Computed values

Ag3AuIn8 (space group Ibam, No. 72) by GGA-PBEsol => D(E) averaged from about 0.4 eV below to about 0.4 eV above E_F 0.358 states/eV per atom
GaAlNP (space group Cm, No. 8), Sb on the P site (Sb_P) (site 2 of 3), substitution level 1/9 by r2SCAN meta-GGA => substitutional energy 2.76 eV